First-principles data

AlO* + * → Al* + O* on Mo(321), with * a surface site by r²SCAN+rVV10//rev-vdW-DF2 (remark: this method puts whole depositions too far uphill) -> reaction energy (each species adsorbed separately) 0.14 eV
Cl transfer from adsorbed SiH2Cl to the Ni/Si-terminated NiSi(010) surface (unit cell with b < a < c) to give SiH2* and Cl* by rev-vdW-DF2 (remark: not checked against measurements) -> reaction energy (each species adsorbed separately) -0.69 eV
Ir(acac)2 + H → Ir(acac) + H(acac) (all species adsorbed on Ir(211)), Hacac: acetylacetone (enol), acac: acetylacetonate by optB88-vdW//rev-vdW-DF2 (remark: this method puts whole depositions too far uphill) -> reaction energy (each species adsorbed separately) 0.18 eV
amorphous Al2O3 with 7.2 OH/nm², reaction O-H* + WF6 → O-WF5* + HF at a full inhibitor layer of acetic acid (bound by AcOH + OH* → C2H3O2* + H2O; 5.4 per nm²), 1.11 nm² surface unit cell by HSE06-D3(BJ)//r²SCAN+rVV10 (remark: not checked against measurements; one patch of a glass that a learned potential made; the reference layer relaxed to a lower form; the slab has a lower form) -> reaction energy (from the separated reactants to the separated products) 1.22 eV
AlN(0001) surface terminated by NH2 on three quarters of the top Al and by NH3 on the remaining quarter, reaction NH2* + aniline → NHPh* + NH3, 1.00 nm² surface unit cell by HSE06-D3(BJ)//r²SCAN+rVV10 (remark: not checked against measurements; the polar slab has an unscreened field) -> reaction energy (from the separated reactants to the adsorbed products) -0.04 eV
the reaction NO* → N* + O* on Al-terminated Al3Ta(110) by rev-vdW-DF2 (remark: not checked against measurements) -> reaction energy (each species adsorbed separately) -3.21 eV
amorphous TiO2 with 4.1 OH/nm², reaction MoCl5 → MoCl4* + Cl* at a full inhibitor layer of acetylacetone (enol) (bound by Hacac + OH* → C5H7O2* + H2O; 2.0 per nm²), less one molecule per cell,, 1.46 nm² surface unit cell by r²SCAN+rVV10 (remark: not checked against measurements; one patch of a glass that a learned potential made) -> reaction energy (from the separated reactants to the adsorbed products) -1.36 eV
loss of one Cl atom from adsorbed Al(CH3)Cl to the Al/Sc-terminated Al3Sc(111) surface, leaving Al(CH3)* and Cl* by r²SCAN+rVV10//rev-vdW-DF2 (remark: this method puts whole depositions too far uphill) -> reaction energy (each species adsorbed separately) -0.02 eV
amorphous Si3N4 with 4.3 NH2 and 4.3 NH per nm², reaction Ru(chd)(CO)3 → RuC9H8O3(NH2)* (in which the surface's Si-N bond parts, with what it took from the surface in brackets; Ru(chd)(CO)3 = tricarbonyl(1,3-cyclohexadiene)ruthenium), 1.16 nm² cell by r²SCAN+rVV10 (remark: not checked against measurements; its edge-sharing tetrahedra may be unusually reactive; one patch of a glass that a learned potential made; the slab has a lower form) -> reaction energy (from the separated reactants to the adsorbed products) -0.62 eV
bare TiN(100) surface, reaction butanal → C4H8O* (in which its C bonds to the surface's N), 1.16 nm² surface unit cell by RPBE//r²SCAN+rVV10 (remark: not checked against measurements) -> reaction energy (from the separated reactants to the adsorbed products) 0.36 eV
amorphous HfO2 with 6.7 OH/nm², reaction O-H* + SnCl4 → O-SnCl3* + HCl, 1.19 nm² surface unit cell by r²SCAN+rVV10 (remark: not checked against measurements; one patch of a glass that a learned potential made) -> reaction energy (from the separated reactants to the adsorbed products) -0.74 eV, reaction energy (from the separated reactants to the separated products) -0.59 eV, desorption energy of the gaseous product 0.15 eV
conversion of surface-bound cyclo[CH(O)CH2CHCHCHCHCH2CH] to cyclo[C(O)CH2CHCHCHCHCH2CH] by O adatoms, with OH* as co-product, on Cu(111) by rev-vdW-DF2 (remark: not checked against measurements) -> reaction energy (each species adsorbed separately) -0.90 eV